First-principles data

With ωB97M-V//ωB97X-D3(BJ), we obtain for the gas-phase reaction e + SiH₃OO → SiH₃⁺ + O₂ + 2e (parent molecule: silylperoxyl radical) (remark: not checked against measurements) a thermochemical threshold at 0 K of 10.11 eV.
With HSE06 (partly with r2SCAN force constants) + T-matrix and Boltzmann transport, we obtain for a Ge-on-Zn substitution in rhombohedral ZnInGaO₄ (R3m, rhombohedral) (ordered model, charge +2, no free-carrier scattering, 1e20 defects/cm³) (remark: the same calculation in r2SCAN missed its lab check on dopants that give free carriers; the real, disordered material conducts heat much less well) a mean phonon-defect scattering rate τ⁻¹ at 0.5 THz from the mass perturbation VM alone of 5.9e-05 ns⁻¹, a mean phonon-defect scattering rate τ⁻¹ at 1 THz from the mass perturbation VM alone of 0.0010 ns⁻¹, a mean phonon-defect scattering rate τ⁻¹ at 1.5 THz from the mass perturbation VM alone of 0.0059 ns⁻¹, a mean phonon-defect scattering rate τ⁻¹ at 2 THz from the mass perturbation VM alone of 0.025 ns⁻¹, a mean phonon-defect scattering rate τ⁻¹ at 3 THz from the mass perturbation VM alone of 0.36 ns⁻¹ and a mean phonon-defect scattering rate τ⁻¹ at 4 THz from the mass perturbation VM alone of 1.7 ns⁻¹.
Calculations on a free-standing 0.56 nm diameter [111] nanowire of Ag (Fm-3m) (10 atoms per repeat) with PBEsol on rescaled r2SCAN geometries (remark: this method missed its lab check on elements' work functions; partly reconstructed from the ideal cut; may not be converged in k-points) yield a workfunction ϕ of 4.29 eV.
With BEEF-vdW on rescaled rev-vdW-DF2 geometries, we obtain for Si in place of one Pd atom 4.5 Å below the Pd(111) surface (remark: the same calculation in rev-vdW-DF2 missed its lab check on pure metals) a substitutional energy of Si at the Pd site (μ_Si and μ_Pd from the pure solids) of -1.77 eV.
Calculations on gaseous GaH2(NH3)⁺ (singlet, cation of: amminedihydridogallium) with ωB97X-D3(BJ) yield a r(Ga-H) (center to ligand) of 1.532 Å, a Ga–N distance of 2.065 Å, an angle subtended at Ga by two H atoms of 146 ° and an angle between the Ga–H and Ga–N bonds of 107 °.
With RPBE on r2SCAN geometries, we obtain for vacancy-mediated W diffusion in cubic Al₃Sc (Pm3̄m, cubic) (on Al's site, paired with a vacancy of Al) (remark: not checked against measurements) a vacancy–solute binding energy, positive for attraction of 0.13 eV.
With B3LYP-D4/C-PCM with no outer waters, we obtain for [SnF₂(OH)₄]²⁻(aq) (octahedral, singlet) an internuclear distance between the most positively charged H and the O bonded to it of 0.969 Å, a zero-point vibrational energy (ZPVE) of 141.3 kJ mol⁻¹ and a CN_Sn of 6.
With r2SCAN ΔSCF on r2SCAN+rVV10 geometries, we obtain for a C atom (in C3H7Cl2Si; bonded to 2 H, C and Si) of the adsorbed product of the step N-H* + Si(nPr)Cl3 → N-Si(nPr)Cl2* + HCl on β-Si3N4(0001) with 6.0 NH2 and 6.0 NH per nm² (coverage 0.67 per nm²) (remark: its lab check passed, but had no case like this; the product may have lower forms) an EB(C 1s) (adsorbate-free surface E_vac = 0, calibrated to one experimental line) of 288.69 eV.